First-principles data

hybrid DFT (HSE06) gives a substitutional Pd impurity at the Ru site (site 2 of 2) in Ru₂Si [Pnma] (1 in every 16 substituted) a density of states within about 0.4 eV of the Fermi level of 0.468 states/eV per atom.

SOGGA predicts that a substitutional Cu impurity at the Fe site (next to 8 Fe) in Fe₉PtNi₂ [P4/mmm] (1 in every 18 substituted) has a density of states within about 0.4 eV of the Fermi level of 1.313 states/eV per atom, a spin polarisation near the Fermi level of -12.23 % and a largest spin moment on one atom of 2.540 μB.

hybrid DFT (HSE06) gives a substitutional Zr impurity at the Ta site in TaNb₂MoC₂ [P3m1] (1 in every 4 substituted) a density of states within about 0.4 eV of the Fermi level of 0.273 states/eV per atom.

mTASK predicts that a substitutional La impurity at the Y site in CaYSn₂ [P4/mmm] (with 25% lanthanum) has a density of states within about 0.4 eV of the Fermi level of 0.463 states/eV per atom.

r2SCAN+rVV10 predicts that ScNiAl₄ [P2₁/m] has a density of states within about 0.4 eV of the Fermi level of 0.300 states/eV per atom.

AM05 predicts that Li6AgPdGa4Al6 [P-62m] has a density of states within about 0.4 eV of the Fermi level of 0.288 states/eV per atom.

DFT (r2SCAN) predicts that a neutral Cu interstitial in Ba₈RhAu₂Cu [P2/m] (24 atoms/cell) has a density of states within about 0.4 eV of the Fermi level of 0.744 states/eV per atom.

DFT (r2SCAN) predicts that a substitutional La impurity at the Ba site (9-fold site) in Ba₃MnSb₂O₆ [P-3] (1 in every 9 substituted) has a density of states within about 0.4 eV of the Fermi level of 0.159 states/eV per atom, a spin polarisation near the Fermi level of 18.66 %, a net spin moment of the cell of 14.16 μB and a largest spin moment on one atom of 4.218 μB.

hybrid DFT (HSE06) predicts that a substitutional Y impurity at the Zr site in ZrB₂ (zirconium diboride) [P-3m1] (1 in every 18 substituted) has a density of states within about 0.4 eV of the Fermi level of 0.062 states/eV per atom.

HSEsol gives Ru₂CuAl₃ [P4/mmm] a density of states within about 0.4 eV of the Fermi level of 0.216 states/eV per atom.

r2SCAN+SOC predicts that Sc₃Pd₂In₃ [P-62m] has a density of states within about 0.4 eV of the Fermi level of 0.546 states/eV per atom.

DFT (r2SCAN) gives P substituting for C (site 3 of 3) in Hf4Ti4C5 [R3m] (1 in 10) a density of states within about 0.4 eV of the Fermi level of 0.419 states/eV per atom.